Simulation summary

Within SevenNet-l3i5 (machine-learned potential), Al2 In1 Ni1 Ti3 Zn2 (Amm2) (remark: without LO-TO splitting) is found to have a top optical phonon of 306 cm-1.
TaNi2 (Immm) was studied in r²SCAN (remark: without LO-TO splitting), where its top optical phonon equals 257 cm-1.
Ga4SeS3 (Cm) was studied in r2SCAN+D3(BJ) (remark: without LO-TO splitting), where its top optical phonon equals 363 cm-1.
Within PBEsol, Ag4 As4 Au3 Cu1 (I4̄2m) (remark: without LO-TO splitting) is found to have a top optical phonon of 196 cm-1.
In1 Lu2 O6 Sn3 (C2/m) ((010) plane strained biaxially by -1%) was studied in PBEsol (remark: without LO-TO splitting), where its top optical phonon equals 560 cm-1.
Hg3 Se5 Te1 Zn3 (P3m1) was studied in r²SCAN (remark: without LO-TO splitting), where its top optical phonon equals 225 cm-1.
Within PBEsol, Ag5 Cu3 (P4/mmm) (uniaxially strained by -1.5% along [110]) (remark: without LO-TO splitting) is found to have a top optical phonon of 233 cm-1.
Ca2 N4 Se1 Sr6 (R3m) ((0001) plane strained biaxially by -0.8%) was studied in r²SCAN (remark: without LO-TO splitting), where its top optical phonon equals 454 cm-1.
ordered Mg₀.₅Cd₀.₅Te (I4̄2d) was studied in r²SCAN (remark: without LO-TO splitting), where its top optical phonon equals 258 cm-1.
Within HSE06, Ni1 Ru1 (Pm3̄m) (lattice parameters set to NiMn values) (remark: doubtful; without LO-TO splitting) is found to have a top optical phonon of 244 cm-1.
ordered GaP₀.₆₂₅Sb₀.₃₇₅ (Pm) was studied in PBEsol (remark: without LO-TO splitting), where its top optical phonon equals 365 cm-1.
Within PBEsol, Sn1 Sr4 Te5 (I4/mmm) (remark: without LO-TO splitting) is found to have a top optical phonon of 141 cm-1.
Within r²SCAN, Nb10 Ni1 Re1 (I4/mmm) (remark: without LO-TO splitting) is found to have a top optical phonon of 244 cm-1.
Within PBEsol, Cr4 Nb1 Zr1 (F4̄3m) (remark: without LO-TO splitting) is found to have a top optical phonon of 390 cm-1.
Within r2SCAN+D3(BJ), Ga2TeS (P63mc) (+2.4% biaxial strain in the (0001) plane) (remark: without LO-TO splitting) is found to have a top optical phonon of 298 cm-1.
Within PBEsol, ordered Hg₀.₄Cd₀.₆S₀.₄Te₀.₆ (Imm2) (remark: without LO-TO splitting) is found to have a top optical phonon of 244 cm-1.
Within PBEsol, Mg1 Mo1 N2 (P6₃mc) (remark: without LO-TO splitting) is found to have a top optical phonon of 847 cm-1.
B19 MoPt (+2.4% shear, axes [010] and [001]) was studied in HSE06 (remark: without LO-TO splitting), where its top optical phonon equals 231 cm-1.
Within PBEsol, In2 Pd3 Sc2 (R3̄m) (remark: without LO-TO splitting) is found to have a top optical phonon of 228 cm-1.
Cd2Zn3O5 (Cm) (-2.4% uniaxial strain along [100]) was studied in HSE06 (remark: without LO-TO splitting), where its top optical phonon equals 563 cm-1.
Mn6 Nb1 Ta2 V3 (Cmmm) (+3% (010) biaxial strain, out-of-plane dimension fixed) was studied in r²SCAN (remark: without LO-TO splitting), where its top optical phonon equals 319 cm-1.
Ag2 In1 Sr1 (F4̄3m) was studied in r²SCAN (remark: without LO-TO splitting), where its top optical phonon equals 154 cm-1.
Within PBEsol, Cu1 Mo1 Pt1 W1 (Pmmm) (remark: without LO-TO splitting) is found to have a top optical phonon of 223 cm-1.
Within PBEsol, Al4 Fe1 Ni3 (P4/mmm) ((100) plane strained biaxially by -1.2%) (remark: without LO-TO splitting) is found to have a top optical phonon of 384 cm-1.